Task: estimate the PET-MAD-S 1.6 (machine-learned potential) result for SnSi (F-43m).
Answer: mean atomic volume 27 Å³/atom

Task: estimate the DFT (PBE) result for Al<sub>2</sub>As<sub>2</sub>Ga<sub>3</sub>InSb<sub>4</sub> (#8).
Answer: calculated electronic band gap 0.0 eV

Task: estimate the DFT (r2SCAN) result for a neutral Ir monovacancy (V<sub>Ir</sub>) in cubic Laves phase Ir<sub>2</sub>Y (24-site supercell, μ_Ir at the Ir-rich limit).
Answer: defect formation energy 2.4 eV

Task: estimate the optB88-vdW result for Sb substituting for Mo in TaWMo2Se8 (P-6m2) (25% Sb).
Answer: average DOS within approximately ±0.4 eV of the Fermi level 0.275 states/eV per atom

Q: What does DFT (PBEsol) give for the LiSc(110) surface (#123) (film 12.5 angstroms in thickness)?
A: The work function φ is 3.2 eV.

Task: estimate the PBEsol0 result for a neutral Si monovacancy (V<sub>Si</sub>) (next to 4 Si) in Ge<sub>3</sub>Si<sub>5</sub> (#38) (biaxially strained by +4.5% in the (001) plane, cell of 32 atoms) (remark: doubtful: the moment doesn't fit the electron count, so bands are partly filled on this k-mesh).
Answer: calculated electronic gap between occupied and empty levels 0.000 eV, M<sub>tot</sub> per cell 1 μB and maximum spin magnetic moment on a single atom 0.131 μB

Q: What does hybrid DFT (HSE06) give for InGaScAlO6 (Cm)?
A: The calculated electronic band gap is 4.5 eV.

Task: estimate the DFT (PBEsol) result for the HfN<sub>2</sub>W(11-20) surface (#187) (film 7.3 angstroms in thickness).
Answer: work function φ 4.3 eV